According to DFT-PBE, In2O (space group Pn-3m) (remark: without LO-TO splitting) has a top zone-centre optical mode of 262 cm^-1.

At the MACE-MPA-0 (machine-learned potential) level, InBSb2 (space group R3m) (remark: without LO-TO splitting) shows a top zone-centre optical mode of 459 cm^-1.